crystal & case & method & remark & ΔZPE of the diffusion activation energy [eV] \\
\hline
an extra Br atom in amorphous Ta2N & mean over cells & r2SCAN meta-GGA & not checked against measurements; a cell of the glass isn't fully settled; the settled glass's own saddles weren't calculated, which makes the barrier unsure; a most stable site has a host atom moved to another place, and a lower one may have been missed; an unconverged hop may be higher; a site's energy may be too low, if the glass itself settled; a learned potential made the glass & 0.00 \\
single C atom inserted into amorphous W$_4$N & averaged over the simulated samples & r2SCAN meta-GGA & not checked against measurements; the glass itself settled at a site, which makes this unsure; a cell of the glass isn't fully settled; the settled glass's own saddles weren't calculated, which makes the barrier unsure; a most stable site has a host atom moved to another place, and a lower one may have been missed; a learned potential made the glass & -0.02 \\